Simulation summary

Ga₂STe (space group R3m) (at 2 GPa) was studied in HSE06+D3(BJ), where its theoretical minimum vertical band gap equals 1.148 eV.